First-principles data

crystal	symmetry	method	result
GaMn2Ta	Fm-3m	r2SCAN	V/N 14.6 Å³/atom
Ca2O7Te2	Fd-3m	r2SCAN	energy width ΔE of the transparent range above the lowest plasmon resonance 1.82 eV; width of the photon-energy interval showing hyperbolic behaviour 0.00 eV; chroma in the L*a*b* color space 19; CIELAB L* 23; color coordinate a* -6; yellowness (b*) -18
O3PdZn2	P-4m2	r2SCAN, at 300 K with vibrations	mean atomic volume at T = 300 K (r²SCAN, lattice vibrations included) 12.16 Å³/atom
F6MnNi	R-3	r2SCAN+U	bulk modulus B0 40 GPa